Calculated properties

Within r2SCAN, Ti4GaGe3Sb3Te (P4/nmm) is found to have a density of 7.09 g/cm³, an energy above competing phases of 71 meV/atom, a cohesive energy of 4.05 eV/atom and a states at Fermi level of 0.45 per eV per atom.
SrZnHf2O6 (R-3) was studied in r2SCAN, where its density equals 7.68 g/cm³, its energy above competing phases equals 115 meV/atom and its cohesive energy equals 6.48 eV/atom.
Sr2LaV2O7 (Cmcm) was studied in r2SCAN, where its density equals 5.79 g/cm³, its energy above competing phases equals 1 meV/atom and its cohesive energy equals 6.22 eV/atom.
Within r2SCAN+rVV10, ThNi3 (P6_3/mmc) is found to have a density of 11.29 g/cm³, a cohesive energy of 5.58 eV/atom and a states at Fermi level of 0.326 per eV per atom.
Within vdW-DF-cx, Cu2TiTe4 (P-3m1) is found to have a density of 6.71 g/cm³, an energy above competing phases of 31 meV/atom and a states at Fermi level of 0.50 per eV per atom.
Within r2SCAN, CaSiF6 (Pn-3) is found to have a density of 2.64 g/cm³ and a cohesive energy of 5.27 eV/atom. Measurements on CaSiF6 (phase not stated) find a density of 2.66 g/cm³ (291 K).
Within r2SCAN, Ag3Nb4O12 (Im-3) is found to have a density of 6.26 g/cm³, an energy above competing phases of 36 meV/atom, a cohesive energy of 5.75 eV/atom and a states at Fermi level of 0.38 per eV per atom.
Within r2SCAN+U, Ni9O10 (P-1) is found to have a density of 6.39 g/cm³ and an energy above competing phases of 42 meV/atom.
Within r2SCAN, Mg3Zn15Ge2F40 (P1) is found to have a density of 4.62 g/cm³, an energy above competing phases of 41 meV/atom and a cohesive energy of 3.87 eV/atom.
Within r2SCAN, CaAlSiBO6 (C2) is found to have a density of 3.57 g/cm³ and a cohesive energy of 6.45 eV/atom.
Within r2SCAN+rVV10, Mg2CdTeSe2 (Pmn2_1) is found to have a density of 4.30 g/cm³, an energy above competing phases of 51 meV/atom and a cohesive energy of 3.25 eV/atom.
Within r2SCAN+rVV10, Hg2GeTe2Se2 (C2) is found to have a density of 7.10 g/cm³ and a cohesive energy of 2.45 eV/atom.
RbNaSr2Ir6Si6 (P4mm) was studied in r2SCAN+rVV10, where its density equals 8.49 g/cm³, its energy above competing phases equals 34 meV/atom, its cohesive energy equals 5.78 eV/atom and its states at Fermi level equals 0.24 per eV per atom.
Within r2SCAN+rVV10, LaAlSi (I4_1md) is found to have a density of 4.71 g/cm³, an energy above competing phases of -57 meV/atom, a cohesive energy of 5.02 eV/atom and a states at Fermi level of 0.10 per eV per atom.
Within r2SCAN, Zr5Ti7O24 (Pc) is found to have a density of 5.05 g/cm³, an energy above competing phases of 13 meV/atom and a cohesive energy of 7.08 eV/atom.
Within r2SCAN+rVV10, Ba2Ni (C2/m) is found to have a density of 4.25 g/cm³, an energy above competing phases of 39 meV/atom, a cohesive energy of 3.08 eV/atom and a states at Fermi level of 0.80 per eV per atom.
Within rev-vdW-DF2, Y3Ru2In (Cmcm) is found to have a density of 7.55 g/cm³, an energy above competing phases of 72 meV/atom and a states at Fermi level of 0.59 per eV per atom.
GaTa52Se27 (P1) was studied in r2SCAN+D4, where its density equals 11.91 g/cm³, its energy above competing phases equals 66 meV/atom and its states at Fermi level equals 0.59 per eV per atom.
Within r2SCAN, TlPd2O4 (I4_1/a) is found to have a density of 9.49 g/cm³, an energy above competing phases of 44 meV/atom, a cohesive energy of 3.76 eV/atom and a states at Fermi level of 0.37 per eV per atom.
Within r2SCAN+rVV10, Pd5Pt3As16 (R-3) is found to have a density of 8.91 g/cm³, an energy above competing phases of 0 meV/atom, a cohesive energy of 4.18 eV/atom and a states at Fermi level of 0.04 per eV per atom.
Sc3B5Sb (Cmcm) was studied in r2SCAN, where its density equals 4.50 g/cm³, its cohesive energy equals 5.85 eV/atom and its states at Fermi level equals 0.322 per eV per atom.
Within r2SCAN, Co4Ni5Ge (Cmmm) is found to have a density of 9.20 g/cm³, a cohesive energy of 4.68 eV/atom and a states at Fermi level of 0.764 per eV per atom.
Within r2SCAN, SrHgTe2 (Pnnm) is found to have a density of 5.82 g/cm³, an energy above competing phases of 35 meV/atom and a cohesive energy of 2.78 eV/atom.
CsSe4S5 (P-1) was studied in r2SCAN+rVV10, where its density equals 3.57 g/cm³, its energy above competing phases equals 48 meV/atom and its cohesive energy equals 2.92 eV/atom.